## Sc$_2$Co$_2$Zn, (100)-cut slab, about 10 Å thick (on the ordered crystal's own axes), with Fe for the outermost Co
GGA-PBEsol results
density of states within about 0.2 eV of the Fermi level: 0.912 states/eV per atom
spin polarisation near the Fermi level: -28.67 %
largest spin moment on one atom: 1.623 μB